Calculated properties

r2SCAN shifted to the HSE06 gap gives Rb$_2$PtO$_2$ (No. 139) a refractive index at 589 nm (across c) of 1.79 and a refractive index at 589 nm (along c) of 2.26. r2SCAN shifted to the HSE06 gap with spin–orbit coupling predicts that CaBi2O4 (Cm) has a refractive index at 589 nm (along b) of 2.48, a refractive index at 589 nm (at 42° from a) of 2.54 and a refractive index at 589 nm (at 44° from c) of 2.60.